{"formula": "Zr₂AlN MAX phase", "xc": "PET-OMat-S (machine-learned potential)", "energy of formation [eV per atom]": -1.1}
{"formula": "HfSiC₂", "sg": "R3m", "xc": "vdW-DF", "remark": "doubtful: it includes the strain energy of another functional's geometry", "energy of formation [eV per atom]": -0.1}
{"formula": "TlCu4S3", "sg": "P4/mmm", "xc": "PET-OMat-S (machine-learned potential)", "energy of formation [eV per atom]": -0.2}
{"formula": "CsBrF", "sg": "I4/mmm", "xc": "DFT (LDA)", "energy of formation [eV per atom]": -2.1}
{"formula": "Sc₃In₂Ga₃", "sg": "P6̄m2", "xc": "PET-OMat-S (machine-learned potential)", "energy of formation [eV per atom]": -0.3}
{"formula": "CrCuSeTe", "sg": "P3m1", "xc": "DFT-r2SCAN", "remark": "doubtful: it includes the strain energy of another functional's geometry", "energy of formation [eV per atom]": -0.3}
{"formula": "AgAuS", "sg": "Fddd", "xc": "DFT-PBEsol", "energy of formation [eV per atom]": 0.0}
{"formula": "BiSbS₃", "case": "free-standing 2D crystal", "xc": "PET-OMAD-S (machine-learned potential)", "energy of formation [eV per atom]": -0.3}
{"formula": "W₄STe₇", "sg": "Cm", "xc": "rev-vdW-DF2", "energy of formation [eV per atom]": -0.1}
{"formula": "AsSbSTe₂", "sg": "Cm", "xc": "PET-OMAD-S (machine-learned potential)", "energy of formation [eV per atom]": -0.1}
{"formula": "TaVSe₅", "sg": "I4mm", "xc": "TPSS", "remark": "doubtful: it includes the strain energy of another functional's geometry", "energy of formation [eV per atom]": -0.2}
{"formula": "Ag₂Bi", "sg": "R3̄m", "xc": "RPBE", "remark": "doubtful: it includes the strain energy of another functional's geometry", "energy of formation [eV per atom]": 0.2}
{"formula": "Co₂Ga", "sg": "Cmmm", "xc": "DFT-PBEsol", "energy of formation [eV per atom]": 0.0}
{"formula": "BiIn₃Se₂Te₄", "sg": "Imm2", "xc": "revPBE", "energy of formation [eV per atom]": -0.2}
{"formula": "Pb2HfTiO6", "sg": "Pmm2", "xc": "DFT (LDA)", "remark": "doubtful: it includes the strain energy of another functional's geometry", "energy of formation [eV per atom]": -2.7}
{"formula": "NaLiBi₂O₆", "sg": "R3", "xc": "DFT-PBE", "energy of formation [eV per atom]": -1.2}